First-principles data

Calculations on an H atom (of a hydroxyl; nearest O at 0.971 and 2.16 Å; its O has Ga at 1.85 Å (which has 4 O), Zn at 1.97 Å (4 O)) at interstitial H (charge +1; as a hydroxyl; nearest metals Ga at 2.4 Å, Zn at 2.6 Å, Ga at 2.7 Å, Zn at 2.9 Å and Ga at 3.1 Å) in gallium zinc oxide (amorphous, 1 Ga per 1 Zn) with r²SCAN (remark: such values missed their lab check, which had only other elements; a learned potential made the glass) yield a ²H quadrupolar coupling constant (C_Q) of 0.277 MHz and an electric field gradient asymmetry parameter of 0.06. Calculations on a Si atom (bonded to 4 N at 1.79 to 1.88 Å and 1 Si at 2.40 Å; bonded to the added Si; 6.2 Å into the amorphous Si3N4 from the other interface) at interstitial Si (charge 0; 6.6 Å into the amorphous Si3N4 from the interface) in a stack of SiO2 on Si3N4 with PBEsol ΔSCF on HSE06 geometries (remark: atoms' shifts narrowly missed their lab check; one small model of the interface; includes a wider rearrangement of the stack; a bond of the stack has broken; the frozen core made Si's shifts 12% too large in test molecules) yield a defect-induced shift in the Si 2p binding energy of the same atom of -0.72 eV, an initial-state Si 2p binding energy shift relative to the same atom in the defect-free structure of -0.42 eV and a final-state contribution to the Si 2p core-level shift relative to the same atom without the defect of -0.30 eV. Calculations on the band of the antisymmetric deformation of CH3 bonded to In (4 modes per cell) at the reacting site after the step Hf-O-H* + InMe3 → Hf-O-InMe2* + CH4 (earlier: HfCl4 binds at O-H and loses Cl as HCl, then H2O replaces the grafted group's Cl with OH, releasing HCl (three times)) on hydroxylated (101) face of α-cristobalite SiO$_2$ with 4.9 OH nm⁻² present as single silanols (lateral cell size 1.6 nm²) with r2SCAN+rVV10 (remark: not checked against measurements; the product may have lower forms) yield an infrared intensity I$_⊥$ (per cell, field perpendicular to the surface plane) of 0.6 km/mol. Calculations on the gas-phase oxidative addition Mo(CH2CHCHCH2)2 + SiH2Cl2 → Mo(CH2CHCHCH2)2(SiH2Cl)Cl with transition-state theory with Eckart tunneling on PW6B95-D3(BJ)//ωB97X-D3(BJ) (remark: the same calculation in ωB97M-V missed its lab check on rates; in ωB97M-V at 300 °C it's limited by collisions, so only an upper bound; needs a change of spin, so may be far slower; another path, which needs no crossing of spins, may set the rate; overstated, as the saddle lies below the reactants; may be far slower at low pressure) yield a log10 k$_{HPL}$ (singlet pathway, T = 100 °C, k in cm³/molecule/s) of -9.6, a log10 k$_{HPL}$ (singlet pathway, T = 200 °C, k in cm³/molecule/s) of -9.5, a log10 k$_{HPL}$ (singlet pathway, T = 300 °C, k in cm³/molecule/s) of -9.5 and a log10 k$_{HPL}$ (singlet pathway, T = 400 °C, k in cm³/molecule/s) of -9.5.